Calculated properties

Formula, System, Method, Remark, Result
the gas-phase reaction AlH2(NEtMe) → AlH3 + MeN=CHMe, -, PBE0-D3(BJ), not checked against measurements; the saddle lies below the separated products, activation enthalpy at 298 K (one step) 134.3 kJ/mol; activation entropy at 298 K and 1 bar (one step) -10 J/(mol K)
the gas-phase reaction HfCpCl3 + cyclo[CH2SiH2CH2SiH2] → Hf(CH2SiH2CH2SiH2Cl)CpCl2, second reactant: a molecular model of a carbosilane ring of two Si; surface modeled: a low-k organosilicate, r2SCAN-D4//ωB97X-D3(BJ), "not checked against measurements; another of the model's groups binds in the highest saddle, which may lie too low", "activation enthalpy at 298 K (from separated reactants, singlet path) 122.2 kJ/mol"
abstraction reaction TaF₅ + SiH₃ → TaF₄ + SiH₃F in the gas phase, -, r2SCAN-D4//ωB97X-D3(BJ), the same calculation in ωB97M-V missed its lab check on activation energies; strong spin-orbit coupling is left out, "activation enthalpy at 298 K (from separated reactants, doublet path) 2.8 kJ/mol"
abstraction reaction RhCl₃ + H → RhCl₂ + HCl in the gas phase, -, CCSD(T)//ωB97X-D3(BJ), "the same calculation in ωB97M-V missed its lab check on activation energies; a ground state's spin is unsure; a large T1 diagnostic; its basis overbinds saddles with such heavy atoms, so the barrier is probably too low", "activation enthalpy at 298 K (from separated reactants, doublet path) -209.6 kJ/mol"
gas-phase reaction Te(OEt)2 → Te(OH)(OEt) + C2H4, -, ωB97M-V//PBE0-D3(BJ), not checked against measurements, activation enthalpy at 298 K (one step) 248.8 kJ/mol; Gibbs energy of activation at 298 K and 1 bar (one step) 243 kJ/mol; Gibbs energy of activation at 500 K and 1 bar (one step) 239 kJ/mol; Gibbs energy of activation at 700 K and 1 bar (one step) 235 kJ/mol
the gas-phase abstraction NbF5 + H → NbF4 + HF, -, PW6B95-D3(BJ)//ωB97X-D3(BJ), the same calculation in ωB97M-V missed its lab check on activation energies, "activation enthalpy at 298 K (from separated reactants, doublet path) 51.8 kJ/mol"
gas-phase reaction InBr3 + HF → InFBr2 + HBr, -, PBE0-D3(BJ)//ωB97M-V, not checked against measurements; the saddle lies below the separated products; a lower saddle may have been missed; the barrier from the reactants' complex may be much higher, "activation enthalpy at 298 K (one step, from separated reactants) 29.6 kJ/mol"
gas-phase reaction Zn(OEt)2 + NH3 → Zn(NH2)(OEt) + EtOH, -, r2SCAN-D4//PBE0-D3(BJ), not checked against measurements; the saddle lies below the separated products; the reactants first form a complex; the barrier from the reactants' complex may be much higher, "activation enthalpy at 298 K (one step, from separated reactants) -12.3 kJ/mol"
the gas-phase protolysis Ru(EtCp)(dmpd) + HCl → Ru(dmpd)Cl + EtCpH, "EtCpH: 1-ethylcyclopentadiene, dmpd: 2,4-dimethylpentadienyl", PBE0-D3(BJ)//ωB97X-D3(BJ), the same calculation in ωB97M-V missed its lab check on activation energies; the saddle lies below the separated products, "activation enthalpy at 298 K (from separated reactants, singlet path) 100.2 kJ/mol"
silylation channel of the gas-phase Pt(CH₂CHCH₂)₂ + SiH₄ reaction leading to Pt(CH₂CHCH₂)(SiH₃) + CH₃CHCH₂, -, CCSD(T)//ωB97X-D3(BJ), "not checked against measurements; the saddle lies below the separated products; part of the path wasn't followed, so the barrier may be higher; its basis overbinds saddles with such heavy atoms, so the barrier is probably too low", "activation enthalpy at 298 K (from separated reactants, singlet path) 41.0 kJ/mol"
gas-phase oxidative addition MoCp2 + CH4 → MoH(CH3)Cp2, -, PW6B95-D3(BJ)//ωB97X-D3(BJ), the same calculation in ωB97M-V missed its lab check on activation energies, "activation enthalpy at 298 K (from separated reactants, triplet path) 164.1 kJ/mol"
the gas-phase oxidative addition Rh(C2H4)2(acac) + H2 → RhH2(C2H4)2(acac), acac: acetylacetonate, PW6B95-D3(BJ)//ωB97X-D3(BJ), the same calculation in ωB97M-V missed its lab check on activation energies, "activation enthalpy at 298 K (from separated reactants, singlet path) 84.9 kJ/mol"
gas-phase reaction cyclo[C(CH2CH3)(SiI3)CHCHCHCH] → cyclo[C(CHCH3)CHCHCHCH] + SiHI3, -, RPBE//PBE0-D3(BJ), the same calculation in ωB97M-V missed its lab check on main-group barriers, activation enthalpy at 298 K (one step) 253.3 kJ/mol
the gas-phase ligand exchange MoO2Cl2 + SiH(CH3)3 → MoH(O)2Cl + SiCl(CH3)3, -, PW6B95-D3(BJ)//ωB97X-D3(BJ), not checked against measurements, "activation enthalpy at 298 K (from separated reactants, singlet path) 71.9 kJ/mol"
gas-phase silylation WH2Cp2 + Si2H6 → WH(SiH3)Cp2 + SiH4, -, PBE0-D3(BJ)//ωB97X-D3(BJ), not checked against measurements; a lower saddle may exist, "activation enthalpy at 298 K (from separated reactants, singlet path) 160.7 kJ/mol"
gas-phase reaction Ti(nBu)(NMe2)3 → TiH(NMe2)3 + C4H8, C4H8: 1-butene, CCSD(T)//ωB97M-V, not checked against measurements, activation enthalpy at 298 K (one step) 145.7 kJ/mol